First-principles data

DFT-r2SCAN predicts that Ag16In8Al8OSe31 in P1 has a density of 5.35 g/cm³, an energy above competing phases of 38 meV/atom and a cohesive energy of 3.39 eV/atom.

r²SCAN+rVV10 gives BiAlCdTe in R3m a density of 5.98 g/cm³ and a cohesive energy of 2.77 eV/atom.